HfRuCoGa (space group F-43m) was studied in GGA-PBEsol, where its bulk modulus B0 equals 208 GPa.

Within MACE-MPA-0+D3(BJ) (machine-learned potential), Na2Al2S3Se (space group C2) is found to have a bulk modulus B0 of 37 GPa.

Within PET-OMAD-S (machine-learned potential), Ba6SSe3Te2 (space group C2/m, monoclinic) is found to have a bulk modulus B0 of 36 GPa.

Within r²SCAN, intermetallic CuPd (space group P-6m2, hexagonal) is found to have a bulk modulus B0 of 173 GPa.

Within PET-MAD-S 1.6 (machine-learned potential), In6PAs5 (space group C222, orthorhombic) is found to have a bulk modulus B0 of 57 GPa.

intermetallic MgAgZn (space group P-6m2, hexagonal) was studied in GGA-PBEsol, where its bulk modulus B0 equals 75 GPa.

intermetallic ZrCu2Ni2Ga (space group Imm2, orthorhombic) was studied in PET-OMat-S (machine-learned potential), where its bulk modulus B0 equals 147 GPa.

Within PET-MAD-S 1.6 (machine-learned potential), cadmium zinc sulfide (Cd2Zn5S7) (space group R3m, rhombohedral) is found to have a bulk modulus B0 of 69 GPa.

Within GGA-PBEsol, CuTl3P2Te2 (space group P-4m2, tetragonal) is found to have a bulk modulus B0 of 50 GPa.

Ag3TaSe2Te2 (space group Cmm2) was studied in PET-MAD-S 1.6 (machine-learned potential), where its bulk modulus B0 equals 19 GPa.

intermetallic CaYCdAg (space group F-43m, cubic) was studied in MACE-MPA-0 (machine-learned potential), where its bulk modulus B0 equals 46 GPa.

Within HISS, NbW3 (space group P4/mmm) is found to have a bulk modulus B0 of 303 GPa.